Simulation summary

## LaIr2Zn2B (lanthanum iridium zinc boride) [P4/mmm]
r²SCAN results
electron occupation of the 5d subshell per lanthanum atom: 2.4
La 5d-band center vs. EF (occupied states): -2.76 eV
electron occupation of the 4f subshell per lanthanum atom: 0.2
La 4f-band center vs. EF (occupied states): -1.95 eV
electron occupation of the 5d subshell per iridium atom: 8.1
Ir 5d-band center vs. EF (occupied states): -3.47 eV

## Sr2NiGe2 (strontium nickel germanide) [C2/m]
r²SCAN results
electron occupation of the 3d subshell per nickel atom: 8.9
Ni 3d-band center vs. EF (occupied states): -1.75 eV
electron occupation of the 4s subshell per germanium atom: 1.7
Ge 4s-band center vs. EF (occupied states): -8.22 eV
electron occupation of the 4p subshell per germanium atom: 3.5
Ge 4p-band center vs. EF (occupied states): -2.06 eV

## NH4FrF2 [Pnma]
r²SCAN results
electron occupation of the 2p subshell per nitrogen atom: 4.3
occupied N 2p band center relative to the valence band maximum: -5.32 eV
electron occupation of the 1s subshell per hydrogen atom: 0.4
occupied H 1s band center relative to the valence band maximum: -5.64 eV
electron occupation of the 2p subshell per fluorine atom: 5.8
occupied F 2p band center relative to the valence band maximum: -0.50 eV

## Pb2(SeO4)F2 [C2/c]
r²SCAN results
electron occupation of the 2p subshell per oxygen atom: 4.9
occupied O 2p band center relative to the valence band maximum: -2.84 eV
electron occupation of the 2p subshell per fluorine atom: 5.6
occupied F 2p band center relative to the valence band maximum: -3.24 eV